Computed values

formula & symmetry & case & theory & remark & bulk modulus [GPa] \\
\hline
MnNaAs & P4/nmm & external pressure of 4.5 GPa & r2SCAN meta-GGA & doubtful: it relaxed to a cell whose proportions differ from the given one's by over 8% & 47 \\
ScGa$_{5}$N$_{6}$ & Pmm2 & - & r2SCAN meta-GGA & - & 179 \\
CuPdLa$_{2}$ & P4/mmm & - & GGA-PBEsol & - & 66 \\
ZnHg$_{5}$STe$_{5}$ & P3m1 & - & PET-OMat-S+D3(BJ) (machine-learned potential) & - & 42 \\
BeZnSnGeP4 & Ama2 & - & PET-MAD-S 1.6 (machine-learned potential) & - & 73 \\
W$_{4}$TiNbCN$_{5}$ & Pm & - & MACE-MPA-0 (machine-learned potential) & - & 361 \\
Nb$_{3}$TaN$_{4}$ & Cm & - & MACE-MPA-0 (machine-learned potential) & - & 351 \\
Ag$_{5}$Mn$_{3}$ & P2/m & - & MACE-MPA-0 (machine-learned potential) & - & 88 \\
Ni$_{7}$Mn$_{5}$ & Cmmm & - & MACE-MPA-0 (machine-learned potential) & - & 111 \\
CuPt$_{2}$Ta & P4/mmm & - & PET-OMat-S (machine-learned potential) & - & 195 \\
Mo$_{5}$Sc & C2/m & - & MACE-MPA-0 (machine-learned potential) & - & 254 \\
Bi$_{4}$Sc$_{5}$S & I4/mmm & - & r2SCAN meta-GGA & - & 66 \\
TaNb$_{2}$TiC$_{4}$ & P2/m & - & PET-OMat-S (machine-learned potential) & - & 285 \\
PtHf$_{3}$ & Cmcm & - & PET-OMat-S (machine-learned potential) & - & 127 \\
MnSc$_{2}$C$_{2}$ & C2/m & - & PET-OMat-S (machine-learned potential) & - & 133 \\
PdNiBe$_{2}$O$_{6}$ & R3 & - & PET-OMat-S (machine-learned potential) & - & 96 \\
ZnMo$_{3}$ & Pm$\bar{3}$n & - & r2SCAN meta-GGA & - & 239 \\
Cu$_{3}$FeNb$_{4}$ & P4/mmm & - & GGA-PBEsol & - & 186 \\
Bi$_{5}$Cu$_{4}$U$_{2}$ & I4/mmm & - & PET-OMat-S (machine-learned potential) & not the ground state & 63 \\
PbCuTiH6 & F-43m & - & PET-OMat-S (machine-learned potential) & - & 61 \\
Cd$_{2}$PdPt$_{3}$Y$_{2}$ & P3m1 & - & PET-OMAD-S (machine-learned potential) & - & 122 \\
SrCa3Mg4 & P4/mmm & - & r2SCAN meta-GGA & - & 25 \\
AlZn$_{2}$Zr$_{5}$ & I4/mmm & - & HSE06 hybrid DFT & - & 101 \\
In$_{4}$Ti$_{5}$Ge & P4/mmm & - & MACE-MPA-0 (machine-learned potential) & - & 103 \\
cubic Laves phase Ir$_{2}$U & - & - & r2SCAN meta-GGA & doubtful & 222 \\
ZrSi$_{3}$C$_{4}$ & Amm2 & - & GGA-PBEsol & - & 187 \\
Al$_{6}$As$_{5}$Sb & P3m1 & - & GGA-PBEsol & - & 68 \\
Ni$_{6}$Co$_{2}$MnFe$_{3}$ & Pm & - & PET-OMat-S (machine-learned potential) & - & 170 \\
AlZn$_{2}$ & Immm & - & GGA-PBEsol & - & 86 \\
Al$_{4}$AsSb$_{3}$ & R3m & - & SevenNet-l3i5 (machine-learned potential) & - & 52 \\
Sc$_{2}$MgTe$_{4}$ & Ama2 & - & GGA-PBEsol & - & 18 \\
Pb$_{2}$NiIr$_{2}$Ti$_{3}$Si & Amm2 & - & SevenNet-l3i5 (machine-learned potential) & - & 108 \\